Simulation summary

When an yttrium atom occupying a calcium lattice site (Y_Ca) in cubic CaF2 (lowest formation energy configuration for each q) is calculated with DFT-r2SCAN (remark: not checked against measurements), the isotropic elastic dipole in charge state +1 with the Fermi level at the VBM (positive for lattice expansion) is 0.1 eV.